r2SCAN+rVV10 run on clean amorphous InGaZnO4 surface, surface O atom (bonded to Ga and Zn, and to Al of the adsorbate; 1.1 Å below the adsorbate-free surface's top heavy atom) beside reacted AlEt3 (split into C4H10Al (on O) and C2H5 (on Ga)), areal coverage of 0.86 per square nanometer (remark: one small patch, and a learned potential made the glass; other products may be lower) finished: bond length O-Ga = 1.79 Å, bond length O-Zn = 2.17 Å, bond length O-Al (to the adsorbate) = 1.76 Å